{"compound": "Ca4TeSeF4", "space_group": "Cmmm, orthorhombic", "system": "+2% biaxial strain in the (001) plane", "method": "HSE06 hybrid DFT", "unit-cell parameter a [Å]": 5.602, "length of lattice vector b [Å]": 12.66, "c-axis lattice parameter [Å]": 5.408, "crystallographic density Dx [g/cm^3]": 3.834, "average nearest-neighbor distance [Å]": 2.534, "smallest first-neighbour distance of fluorine [Å]": 2.346}
{"compound": "chalcopyrite LiInS2", "space_group": "I-42d", "method": "r2SCAN meta-GGA", "unit-cell parameter a [Å]": 5.704, "c-axis lattice parameter [Å]": 11.23, "crystallographic density Dx [g/cm^3]": 3.380, "average nearest-neighbor distance [Å]": 2.448, "observed": "LiInS2 (Pna21): density 3.44 g/cm³ (single crystal, annealed, rose-coloured)"}